Computed values

| Crystal | System | Functional | Remark | Result |
|---|---|---|---|---|
| non-crystalline In–Ga–Zn oxide with [In]:[Ga]:[Zn] = 3:2:1 | Ga atom (with a share of the trapped electrons; neighbours O at 1.83, 1.88 and 1.95 Å; nearest metal In at 2.63 Å; 2.48 Å from the defect) at an O vacancy (charge 0; the missing O was bonded to 1 In, 1 Ga and 1 Zn; nearest metals Zn at 2.1 Å, In at 2.3 Å, Ga at 2.5 Å, Ga at 2.6 Å and Zn at 3.2 Å) | HSE06 on r2SCAN geometries | such values missed their lab check; a learned potential made the glass; the sign means little, as η is near 1 | ⁷¹Ga quadrupolar coupling constant C_Q 14.5 MHz; quadrupolar asymmetry parameter ηQ 0.83 |
| non-crystalline In–Ga–Zn oxide with [In]:[Ga]:[Zn] = 1:4:1 | Ga atom (bonded to 5 O; 3.23 Å from the defect) at interstitial H (charge +1; as a hydroxyl; nearest metals Zn at 2.4 Å, In at 2.7 Å, In at 2.8 Å, Zn at 2.9 Å and Ga at 3.2 Å) | LAK on r2SCAN geometries | such values missed their lab check; a learned potential made the glass | ⁷¹Ga quadrupolar coupling constant C_Q 11.0 MHz |